First-principles data

formula  space group  case  functional  result
Si$_{2}$GeSn  R3m  (11$\bar{2}$0)-oriented surface, slab thickness 4.1 Å, H-passivated  DFT-PBE  ionization potential (IP) 5.05 eV
BaLaGaO4  I4mm  (100) surface, 7.9 Å film  PBE0@PBE  calculated bandgap energy 4.30 eV